Computed values

When a (11-20)-oriented film of KCuCl$_{2}$ (thickness: approx. 10 Å, indexing: ordered cell, substitution: Rb for outermost K) is calculated with PBEsol, the theoretical smallest direct gap is 3.090 eV.
We ran HISS+SOC on a free-standing 2D crystal of monoclinic TlHCl$_{2}$ (P2$_{1}$/m, monoclinic) (1 monolayer) and found that its theoretical smallest direct gap is 4.346 eV.